At the DFT (r2SCAN) level, PrRu₄P₁₂ (No. 204) (remark: metallic, and in good metals electrons carry most of the heat) shows a B/G of 1.57, a v_l of 7.47 km/s, a S-wave velocity V_S of 4.38 km/s, a Debye velocity of 4.86 km/s, a Debye temperature θ_D of 580 K and a minimum lattice thermal conductivity of 1.5 W/m·K.
At the DFT (r2SCAN) level, Ca₃AgSi₃ (No. 12) (remark: metallic, and in good metals electrons carry most of the heat) shows a B/G of 1.36, a v_l of 5.92 km/s, a S-wave velocity V_S of 3.61 km/s, a Debye velocity of 3.99 km/s, a Debye temperature θ_D of 420 K and a minimum lattice thermal conductivity of 0.92 W/m·K.